A neutral S vacancy (site 4 of 4) in TaW3S8 [Pmm2] (24-atom cell, from the pure elements) was studied in SevenNet-0 (machine-learned potential) (remark: doubtful: it includes the strain energy of another functional's geometry), where its defect formation energy equals 2.65 eV.

a Co2PtAl(100) slab [#139] (3.6 Å thick film) was studied in PBEsol, where its surface energy equals 2.31 J/m².

Within PBEsol, the Re(W) defect in C15 HfW2 (1 out of 16) (remark: doubtful: it includes the strain energy of another functional's geometry) is found to have a substitution energy of -0.59 eV.

SrCa3 [Pm-3m] was studied in PBE, where its density equals 1.911 g/cm³, its mean distance to the nearest neighbour equals 3.997 Å, its lattice constant a equals 5.653 Å, its mean distance from Ca to its 12 nearest neighbours equals 3.997 Å and its mean distance from Sr to its 12 nearest neighbours equals 3.997 Å.

HfZr2WO8 [#115] was studied in PET-OMat-S (machine-learned potential), where its bulk modulus equals 186 GPa.

a MnP-type palladium monosilicide(010) slab (3.5 Å thick film) was studied in PBE, where its work function equals 4.61 eV.

a LaNiBN(001) slab [#129] (22.1 Å thick film) was studied in r2SCAN, where its work function equals 2.08 eV.

The Sb(Te) defect in chalcopyrite copper gallium telluride [#122] (1 out of 16) was studied in PBEsol+D3(BJ) (remark: doubtful: it includes the strain energy of another functional's geometry), where its substitution energy equals 0.81 eV.